DFT results

Task: estimate the HSE result for a W interstitial defect in diamond cubic silicon in Fd3̄m (charge state q = 0) (remark: from a small supercell, whose images affect the defect strongly).
Answer: d(W–Si) for the 4 closest Si atoms 2.44 Å, harmonic tungsten–silicon stretch constant for the 4 closest silicon atoms 6.7 eV/Å², distance from W to each of its 5th through 10th closest Si neighbors 2.74 Å and W–Si stretching force constant for the 5th to 10th nearest Si atoms 3.1 eV/Å²

Task: estimate the r²SCAN result for a W-on-C substitution in 3C-silicon carbide in F4̄3m (q = +2, W displaced from the lattice site after relaxation).
Answer: distance r(W–Si) to the 3 nearest Si atoms adjacent to W or to its site before relaxation 2.27 Å, W–Si stretching force constant for the 3 nearest Si atoms among the neighbors of W and of its initial site 19.3 eV/Å², distance r(W–C) to the 3 nearest C atoms adjacent to W or to its site before relaxation 2.36 Å, W–C stretching force constant for the 3 nearest C atoms among the neighbors of W and of its initial site 5.1 eV/Å², distance r(W–Si) to the 4th nearest Si (counting atoms neighbouring W or its site before relaxation) 2.68 Å and longitudinal spring constant between tungsten and its 4th nearest silicon atom among the neighbors of its relaxed and initial positions 4.4 eV/Å²